Calculated properties

DFT-r2SCAN predicts that KPrF4 (space group Pnma) has an average on-site force constant of K of 53 N/m, an average on-site force constant of Pr of 258 N/m and an average on-site force constant of F of 86 N/m.